Calculated properties

At the r²SCAN+rVV10 level, C8H16N4O2 in P21/c shows an electrons per atom (filled shells, C 2p) of 2.7, a band centre from the valence band top (filled shells, C 2p) of -5.90 eV, an electrons per atom (filled shells, H 1s) of 0.7, a band centre from the valence band top (filled shells, H 1s) of -5.82 eV, an electrons per atom (filled shells, O 2p) of 4.4 and a band centre from the valence band top (filled shells, O 2p) of -4.12 eV.

At the DFT-r2SCAN level, Ba₃Bi₂O₇ in I4/mmm shows an electrons per atom (filled shells, O 2p) of 5.1 and a band centre from the Fermi level (filled shells, O 2p) of -3.32 eV.

According to DFT-r2SCAN, Rb₃Gd(PO₄)₂ in P3̄m1 has an electrons per atom (filled shells, Rb 4p) of 6.0, a band centre from the valence band top (filled shells, Rb 4p) of -9.10 eV, an electrons per atom (filled shells, Gd 5d) of 1.2, a band centre from the valence band top (filled shells, Gd 5d) of -3.71 eV, an electrons per atom (filled shells, Gd 4f) of 7.1 and a band centre from the valence band top (filled shells, Gd 4f) of -2.43 eV.

According to r²SCAN+U, CaLa₂CoO₆ in P2₁/c has an electrons per atom (filled shells, La 5d) of 1.1, a band centre from the valence band top (filled shells, La 5d) of -2.27 eV, an electrons per atom (filled shells, La 4f) of 0.2, a band centre from the valence band top (filled shells, La 4f) of -1.42 eV, an electrons per atom (filled shells, Co 3d) of 6.9 and a band centre from the valence band top (filled shells, Co 3d) of -3.37 eV.

At the r²SCAN+rVV10 level, RbScSnBr₆ in P312 shows an electrons per atom (filled shells, Rb 4p) of 6.0, a band centre from the valence band top (filled shells, Rb 4p) of -9.97 eV, an electrons per atom (filled shells, Sc 3d) of 1.5, an electrons per atom (filled shells, Sn 5s) of 2.0, a band centre from the valence band top (filled shells, Sn 5s) of -4.72 eV and an electrons per atom (filled shells, Sn 5p) of 1.4.

At the r²SCAN+rVV10 level, Se2S in C2 shows an electrons per atom (filled shells, Se 4p) of 4.0, a band centre from the valence band top (filled shells, Se 4p) of -3.29 eV, an electrons per atom (filled shells, S 3p) of 4.2 and a band centre from the valence band top (filled shells, S 3p) of -3.60 eV.

According to DFT-r2SCAN, NiPt₂Se₄ in Fd3̄m has an electrons per atom (filled shells, Ni 3d) of 8.9, a band centre from the Fermi level (filled shells, Ni 3d) of -1.64 eV, an electrons per atom (filled shells, Pt 5d) of 8.5, a band centre from the Fermi level (filled shells, Pt 5d) of -4.40 eV, an electrons per atom (filled shells, Se 4p) of 4.4 and a band centre from the Fermi level (filled shells, Se 4p) of -4.55 eV.

At the DFT-r2SCAN level, La3NiSn7 in Amm2 shows an electrons per atom (filled shells, La 5d) of 2.3, a band centre from the Fermi level (filled shells, La 5d) of -2.32 eV, an electrons per atom (filled shells, La 4f) of 0.2, a band centre from the Fermi level (filled shells, La 4f) of -1.42 eV, an electrons per atom (filled shells, Ni 3d) of 8.9 and a band centre from the Fermi level (filled shells, Ni 3d) of -2.11 eV.

At the r²SCAN+rVV10 level, C₈H₂ClIN₂S₂Se₂ in Pc shows an electrons per atom (filled shells, Cl 3p) of 5.0 and a band centre from the valence band top (filled shells, Cl 3p) of -5.25 eV.

According to r²SCAN+rVV10, Ba(OH)Cl·2H₂O in P4/nmm has an electrons per atom (filled shells, Ba 5p) of 6.0, a band centre from the valence band top (filled shells, Ba 5p) of -10.29 eV, an electrons per atom (filled shells, O 2p) of 5.1, a band centre from the valence band top (filled shells, O 2p) of -2.63 eV, an electrons per atom (filled shells, H 1s) of 0.4 and a band centre from the valence band top (filled shells, H 1s) of -5.96 eV.

At the r²SCAN+rVV10 level, TlPrTe₂ in R3̄m shows an electrons per atom (filled shells, Tl 6s) of 1.9, a band centre from the valence band top (filled shells, Tl 6s) of -5.22 eV, an electrons per atom (filled shells, Tl 6p) of 1.0, an electrons per atom (filled shells, Pr 5d) of 1.9, an electrons per atom (filled shells, Te 5s) of 1.7 and a band centre from the valence band top (filled shells, Te 5s) of -10.97 eV.

According to r²SCAN+rVV10, C₈H₈N₂O₃ in P1̄ has an electrons per atom (filled shells, C 2p) of 2.6, a band centre from the valence band top (filled shells, C 2p) of -4.91 eV, an electrons per atom (filled shells, H 1s) of 0.6, a band centre from the valence band top (filled shells, H 1s) of -6.39 eV, an electrons per atom (filled shells, O 2p) of 4.8 and a band centre from the valence band top (filled shells, O 2p) of -3.04 eV.

At the r²SCAN+U level, CaMoF₆ in R3̄ shows an electrons per atom (filled shells, Mo 4d) of 3.4, a band centre from the valence band top (filled shells, Mo 4d) of -3.82 eV, an electrons per atom (filled shells, F 2p) of 5.6 and a band centre from the valence band top (filled shells, F 2p) of -4.17 eV.

At the DFT-r2SCAN level, Sc₆Fe₂In in Immm shows an electrons per atom (filled shells, Sc 3d) of 1.8, a band centre from the Fermi level (filled shells, Sc 3d) of -1.28 eV, an electrons per atom (filled shells, Fe 3d) of 6.9, a band centre from the Fermi level (filled shells, Fe 3d) of -2.25 eV, an electrons per atom (filled shells, In 5s) of 1.3 and a band centre from the Fermi level (filled shells, In 5s) of -5.83 eV.

At the DFT-r2SCAN level, LaGaOS₂ in Pbcm shows an electrons per atom (filled shells, Ga 4p) of 1.1, a band centre from the valence band top (filled shells, Ga 4p) of -4.89 eV, an electrons per atom (filled shells, O 2p) of 4.9, a band centre from the valence band top (filled shells, O 2p) of -4.14 eV, an electrons per atom (filled shells, S 3p) of 4.6 and a band centre from the valence band top (filled shells, S 3p) of -2.21 eV.

According to DFT-r2SCAN, PdAu2Zn6 in C2/m has an electrons per atom (filled shells, Pd 4d) of 9.6, a band centre from the Fermi level (filled shells, Pd 4d) of -3.63 eV, an electrons per atom (filled shells, Au 5d) of 9.8, a band centre from the Fermi level (filled shells, Au 5d) of -5.31 eV, an electrons per atom (filled shells, Zn 3d) of 10 and a band centre from the Fermi level (filled shells, Zn 3d) of -7.88 eV.

At the r²SCAN+rVV10 level, Na2Bi2PaSe6 in C2/m shows an electrons per atom (filled shells, Bi 6s) of 2.0, a band centre from the valence band top (filled shells, Bi 6s) of -11.18 eV, an electrons per atom (filled shells, Bi 6p) of 2.2, an electrons per atom (filled shells, Pa 6d) of 2.4, an electrons per atom (filled shells, Pa 5f) of 1.8 and a band centre from the valence band top (filled shells, Pa 5f) of -0.98 eV.

At the DFT-r2SCAN level, TiPd₅P in P4/mmm shows an electrons per atom (filled shells, Ti 3d) of 2.6, a band centre from the Fermi level (filled shells, Ti 3d) of -2.88 eV, an electrons per atom (filled shells, Pd 4d) of 9.2, a band centre from the Fermi level (filled shells, Pd 4d) of -3.84 eV, an electrons per atom (filled shells, P 3p) of 3.6 and a band centre from the Fermi level (filled shells, P 3p) of -5.51 eV.

According to DFT-r2SCAN, Na₂PbNpS₄ in P2/m has an electrons per atom (filled shells, Pb 6s) of 1.9, a band centre from the valence band top (filled shells, Pb 6s) of -6.53 eV, an electrons per atom (filled shells, Pb 6p) of 1.5, an electrons per atom (filled shells, Np 6d) of 2.3, an electrons per atom (filled shells, Np 5f) of 3.9 and a band centre from the valence band top (filled shells, Np 5f) of -1.08 eV.

According to DFT-r2SCAN, SrPdCuAs₂ in P4/nmm has an electrons per atom (filled shells, Pd 4d) of 9.3, a band centre from the Fermi level (filled shells, Pd 4d) of -3.18 eV, an electrons per atom (filled shells, Cu 3d) of 9.7, a band centre from the Fermi level (filled shells, Cu 3d) of -3.50 eV, an electrons per atom (filled shells, As 4s) of 1.7 and a band centre from the Fermi level (filled shells, As 4s) of -11.27 eV.

At the r²SCAN+rVV10 level, RbErBeSe₃ in Cmcm shows an electrons per atom (filled shells, Rb 4p) of 6.0, a band centre from the valence band top (filled shells, Rb 4p) of -10.49 eV, an electrons per atom (filled shells, Er 5d) of 1.8, an electrons per atom (filled shells, Se 4p) of 4.7 and a band centre from the valence band top (filled shells, Se 4p) of -1.97 eV.

According to DFT-r2SCAN, HfRuAl₅ in P4/mmm has an electrons per atom (filled shells, Hf 5d) of 3.4, a band centre from the Fermi level (filled shells, Hf 5d) of -2.74 eV, an electrons per atom (filled shells, Ru 4d) of 7.8, a band centre from the Fermi level (filled shells, Ru 4d) of -2.82 eV, an electrons per atom (filled shells, Al 3p) of 2.0 and a band centre from the Fermi level (filled shells, Al 3p) of -3.81 eV.

According to DFT-r2SCAN, SnB₂S₄ in Cccm has an electrons per atom (filled shells, Sn 5s) of 1.9, a band centre from the valence band top (filled shells, Sn 5s) of -5.48 eV, an electrons per atom (filled shells, Sn 5p) of 1.5, an electrons per atom (filled shells, B 2p) of 2.3, an electrons per atom (filled shells, S 3p) of 4.4 and a band centre from the valence band top (filled shells, S 3p) of -3.49 eV.

At the DFT-r2SCAN level, Sc₂Rh₃Ir₃B₄ in P2/m shows an electrons per atom (filled shells, B 2p) of 2.5 and a band centre from the Fermi level (filled shells, B 2p) of -5.28 eV.